free-standing (110) slab of monoclinic (P21/c) Hf0.5Zr0.5O2 with 8 cation layers, layered Hf/Zr ordering, 1 adsorbed NH3 per face, 38 Å² surface cell by r²SCAN on r²SCAN+rVV10 geometries (remark: not checked against measurements) → surface energy per unit area (mean of both faces, relative to the crystal and free NH3 at 0 K) 0.98 J/m^2, E_rel w.r.t. monoclinic P21/c bulk and NH3(g) at 0 K 291.6 meV per cation, total energy of the corresponding bulk phase relative to the bulk m-phase (P21/c) 0.3 meV per cation, ΔE per adsorbed NH3 with respect to the clean film (negative when adsorption is favored) -1.426 eV
HfO2 in Pca2_1, substitutional lanthanum impurity at the hafnium site (La_Hf), spin state with total moment 3 μB for defect charge +2 and 2 μB for defect charge +1 by r²SCAN + one-dimensional multiphonon theory with HSE06 coupling (remark: the same atoms are lower as another defect; the spin is unsure; one charge would lose its carrier to a band; from an extrapolated curve; such values missed their lab check badly, and real capture can be far faster) → hole capture cross section by direct multiphonon emission at 300 K for the defect in charge state +1 1.3e-21 cm²
α-cristobalite SiO2(101) slab with single (Q3) silanols at a coverage of 4.9 nm⁻², C atom (in C12H14Y; bonded to 3 H and C; one of 2 alike) of the adsorbed product of the step O-H* + Y(MeCp)3 → O-Y(MeCp)2* + MeCpH, surface coverage 0.61 nm⁻² by HSE06 ΔSCF on r²SCAN+rVV10 geometries (remark: its lab check passed, but had no case like this; the product may have lower forms) → C 1s BE (vs. E_vac of the adsorbate-free surface, one-point calibration to experiment) 290.04 eV
amorphous indium-gallium oxide (1:2 In:Ga), H atom (neighbours Ga at 1.58 Å (which has 3 O), Ga at 1.89 Å (4 O), In at 2.42 Å (4 O); nearest O at 2.51 and 2.63 Å) at an O vacancy holding one H (charge 0; as H on metal; the missing O was bonded to 1 In and 3 Ga; nearest metals Ga at 1.4 Å, Ga at 2.2 Å, In at 2.3 Å, Ga at 2.7 Å and Ga at 3.3 Å) by HSE06 on r²SCAN geometries (remark: not checked against measurements; a learned potential made the glass; it may ionize in a larger cell; this form is never the stable one in HSE06) → ¹H a_iso 8.1 MHz, smallest-magnitude principal value of the ¹H hyperfine tensor -3.8 MHz, intermediate-magnitude principal value of the ¹H hyperfine tensor -4.6 MHz, principal ¹H hyperfine coupling constant of greatest magnitude 32.8 MHz
H-terminated Si(110) except at the reaction site, reaction Si3H8(g) → SiH(SiH3)2* + H* (dissociative adsorption) at two top atoms that face each other across a trough (bare Si and bare Si), A = 1.25 nm² per surface cell by HSE06-D3(BJ)//r²SCAN+rVV10 (remark: r2SCAN+rVV10 missed its lab check on barriers; the saddle may be that of another motion) → transition-state energy relative to the adsorbed state 0.04 eV, apparent activation energy (TS relative to the separated reactants) -0.57 eV, energy barrier of the reverse step 2.27 eV, overall activation energy, largest rise from any state to a later one 0.04 eV
InGaZnO4 (amorphous, quench rate = 270 K/ps), mean spectrum of 8 random O atoms, defect-free, melt-quenched sample 6, broadened by 1 eV, energy scale aligned to the experimental peak of ZnO by LAK with a full core hole on r²SCAN geometries (remark: such values missed their lab check; a learned potential made the glass) → O K-edge onset energy (σ = 0.25 Mb) 532.01 eV, O K-edge XAS intensity-weighted average energy (IWAE, 528–548 eV) 538.50 eV, O K-edge absorption peak energy (single peak) 534.3 eV
post-reaction complex for the gas-phase ligand metathesis MoH(O)2Br + AlH3 → MoH2(O)2 + AlH2Br, S = 0 by ωB97X-D3(BJ) → length of the Mo–Br bond that is cleaved in the reaction 2.52 Å, molybdenum-bromine bond order from Mayer analysis for the bond that the reaction breaks 0.80, length of the Al–H bond that is cleaved in the reaction 3.86 Å, aluminum-hydrogen bond order from Mayer analysis for the bond that the reaction breaks 0.00, Mo-H internuclear distance for the bond formed in going from reactants to products 1.68 Å, molybdenum-hydrogen bond order from Mayer analysis for the bond that the reaction forms 0.86
zinc-blende SiGe in F-43m, Ni on Si's site, an ordered alloy, charge -2, spin 1, about C3v symmetry, nucleus: Si with 4 Ge at 2.40 to 2.41 Å, 3.87 Å from the atom with the most spin, mean of 6 alike by HSE06 (remark: the isotropic part lacks core polarization) → A_iso(²⁹Si) -13.5 MHz, anisotropic ²⁹Si hyperfine constant b (A∥ = a + 2b) -1.29 MHz
Zn2SnO4 (P4122) with Zr on 12.5% of the Zn sites (3.1×10²¹ cm⁻³), periodic array of neutral dopants, site beside 4 O, at the undoped r2SCAN lattice, site symmetry 1, no spin-orbit coupling by r2SCAN (remark: not checked against measurements; the host is distorted throughout the cell; another form is close in energy, and other methods may prefer it) → computed average in-gap impurity band energy relative to the VBM 1.58 eV, computed bottom of the impurity band in the band gap, measured from the valence band maximum 1.05 eV, computed top of the impurity band in the band gap, measured from the valence band maximum 1.79 eV, filling fraction of the dopant-induced band in the gap 100 %, Zr character of the in-gap impurity band 6 %, weight of the in-gap impurity band on the neighbors of Zr 8 %
As_2O≡Ga• near Al2O3 on cation-terminated In0.5Ga0.5As(001), 0.5 Å into the In0.5Ga0.5As from interface 2, the lower cation-terminated (001) face of In0.5Ga0.5As against Al2O3, total charge -1, reaction: Ga-H → H in one of that atom's back bonds by HISS (remark: one path at one site in one model; the bonds that change differ from those named; not checked against measurements) → forward activation energy 1.52 eV, E_TS − E_FS 0.48 eV, ΔE = E_final − E_initial 1.03 eV
RuCl2(CO)3 adsorbed on the Al-terminated RuAl(100) surface pre-covered by 3.7 Cl nm⁻², in-plane cell area 1.07 nm² by RPBE//rev-vdW-DF2 (remark: the same calculation in rev-vdW-DF2 missed its lab check on clean surfaces; an adsorbed state may be short-lived; it may split as it lands; the search may have missed a lower arrangement of the layer) → ΔE_ads relative to the clean surface (positive = weaker adsorption) 0.98 eV
clean α-Al2O3(0001) slab, surface O atom (bonded to H and 3 Al; 0.1 Å below the adsorbate-free surface's top heavy atom) beside the adsorbed product of the step H2 → H* + H* (H2 dissociates at a bond to H), surface coverage 0.73 nm⁻² by r²SCAN on r²SCAN+rVV10 geometries (remark: the product may have lower forms) → O Bader charge (ground state) -1.54 e, Bader charge on O in the core-hole state, including the charge of the hole -0.94 e
bixbyite In2O3 in Ia-3, Hf on In's site next to Zn on In's site, charge +1, spin 1/2, on the In site with 6 O at a mean 2.19 Å and the In site with 6 O at a mean 2.19 Å, about C1 symmetry, nucleus: Zn with 6 O at 2.06 to 2.31 Å, part of the defect, 2.08 Å from the atom with the most spin by DD-PBE0 on HSE06 geometries (remark: a lower, rearranged state exists; the isotropic part lacks core polarization) → ⁶⁷Zn isotropic hyperfine interaction A_iso -54.3 MHz, ⁶⁷Zn anisotropic hyperfine constant b (A∥ = a + 2b) -3.84 MHz
TiSi2 in Fddd, antimony atoms randomly occupying silicon lattice sites, Si-site fraction 4%, overall site fraction 2.9/100 by PBEsol → typical nearest-neighbor distance d(Sb–Sb) 4.88 Å, typical distance d(Sb–Ti) to the closest Ti atom 2.62 Å, typical distance d(Sb–Si) to the closest Si atom 2.66 Å, typical nearest-neighbor distance d(Ti–Ti) 3.17 Å, typical distance d(Ti–Si) to the closest Si atom 2.53 Å, typical nearest-neighbor distance d(Si–Si) 2.52 Å
amorphous In-Ga oxide (In:Ga = 1:5), Ga atom (bonded to 4 O; to 5 O without the defect; 2.01 Å from the defect) at an O vacancy (charge +2; the missing O was bonded to 1 In and 2 Ga; nearest metals In at 1.9 Å, Ga at 2.0 Å, Ga at 2.6 Å, Ga at 2.7 Å and In at 3.3 Å) by LAK on r²SCAN geometries (remark: such values missed their lab check; a learned potential made the glass; includes a lasting rearrangement of the glass) → C_Q (e²qQ/h) of ⁷¹Ga -9.0 MHz
bare m-ZrO2(-111) surface, C atom (bonded to H, 2 C and Mg; one of 3 alike) of intact adsorbed MgCp2, surface coverage 0.75 nm⁻² by r²SCAN on r²SCAN+rVV10 geometries (remark: partly dissociated, with a bond stretched by over 18%) → C Bader charge (ground state) -0.26 e, Bader charge on C in the core-hole state, including the charge of the hole -1.32 e, ΔN_Bader of the adsorbate (core-hole state minus ground state, overestimates charge transfer) 0.19, initial-state C 1s CLS range over like atoms (max − min) 0.06 eV